First-principles data

The etch step (*O)2SiF(OH) + HF(g) + HF(g) → (*O)SiF2(OH) + *OH + HF(g) (HF breaking the Si-O back bond, with a second HF as the proton's relay) on hydroxylated low-quartz SiO2(0001) with 9.7 geminal Si-OH per nm² (simulation cell with a 1.44 nm² cross-section parallel to the surface) was studied in ωB97M-V//r²SCAN+rVV10 (remark: not checked against measurements; a better way to the gas may need less), where its desorption energy of the product molecule equals 0.46 eV.